Computed values

At the ωB97X-D3(BJ) level, the transition state for gas-phase ligand exchange between WF6 and Zn(C2H5)2 to give W(C2H5)F5 and Zn(C2H5)F (singlet reaction channel) shows a forming Zn–F bond length of 2.48 Å and a Mayer bond index for the forming Zn-F bond of 0.06.

According to ωB97X-D3(BJ), the pre-reaction complex of the gas-phase ligand exchange GaF3 + Zn(C2H5)2 → Ga(C2H5)F2 + Zn(C2H5)F (S = 0) has a d(Zn–F) for the bond formed by the reaction of 2.68 Å and a Mayer bond order of the Zn–F bond formed in the reaction of 0.06.

According to ωB97X-D3(BJ), the complex of Nb(C2H5)F4 with Zn(C2H5)F formed when NbF5 and Zn(C2H5)2 exchange ligands in the gas phase (S = 0) has a d(Zn–F) for the bond formed by the reaction of 2.05 Å and a Mayer bond order of the Zn–F bond formed in the reaction of 0.28.

According to ωB97X-D3(BJ), the complex of Mo(C2H5)F5 with Zn(C2H5)F formed when MoF6 and Zn(C2H5)2 exchange ligands in the gas phase (S = 0) has a d(Zn–F) for the bond formed by the reaction of 1.98 Å and a Mayer bond order of the Zn–F bond formed in the reaction of 0.32.

According to ωB97X-D3(BJ), gaseous ZnF2⁺ (doublet, cation of: zinc difluoride) has a Zn–F distance (center to ligand) of 1.760 Å and an angle F-Zn-F of 180 degrees.